With PBE, we obtain for the TaMoCN(11$\bar{2}$0) surface (P3m1) (8.8 Å thin film) a surface energy of 2.48 J/m².
Calculations on the MgHgZnS$_3$(11$\bar{2}$0) surface (P3m1) (4.0 Å thin film) with PBEsol yield a surface energy of 0.29 J/m².
With PBEsol, we obtain for the (11-20) surface of Ga2PSb (P3m1) (6.2 Å film) (remark: doubtful: it includes the strain energy of another functional's geometry) a surface energy of 0.56 J/m².
Calculations on the (10-10) surface of TiMoC2 (R-3m) (4.4 Å film) with PBE yield a surface energy of 3.33 J/m².
Calculations on the ScAuGe(11$\bar{2}$0) surface (P6$_3$mc) (8.6 Å thin film) with MACE-MPA-0 (machine-learned potential) yield a surface energy of 1.16 J/m².
Calculations on the ZrO$_2$(100) surface (Pca2$_1$) (10.6 Å thin film) with PBEsol (remark: doubtful: it includes the strain energy of another functional's geometry) yield a surface energy of 1.51 J/m². Experiment gives ZrO2 (amorphous) a mean surface energy of 0.7 J/m² (surface enthalpy, derived from calorimetric data).
Calculations on the (010) surface of Ti3CN2 (Immm) (4.2 Å film) with MACE-MPA-0 (machine-learned potential) yield a surface energy of 1.87 J/m².
With PBEsol, we obtain for the Ru$_2$P(010) surface (Pnma) (5.8 Å thin film) a surface energy of 2.45 J/m².
Calculations on the (11-20) surface of wurtzite ZnSe (P63mc) (8.1 Å film) with LDA yield a surface energy of 0.48 J/m². When ZnSe (F-43m) is measured, the surface energy is 0.6 J/m² ((110) face, fracture energy, fracture experiments).
With LDA, we obtain for the (010) surface of CoNiSi2 (Pmn21) (5.1 Å film) a surface energy of 2.99 J/m².
Calculations on the (001) surface of C49 TiSi2 (Cmcm) (7.1 Å film) with LDA yield a surface energy of 1.98 J/m².
Calculations on the (100) surface of Sr2GaTaO6 (I4/m) (5.5 Å film) with PBEsol yield a surface energy of 1.05 J/m².